Calculated properties

LaYTa2O8 (P2) was studied in DFT-LDA (remark: doubtful: it includes the strain energy of another functional's geometry), where its ΔH_mix relative to YTaO4 (P2/c) and LaTaO4 (P2/c) equals 12.82 meV atom⁻¹.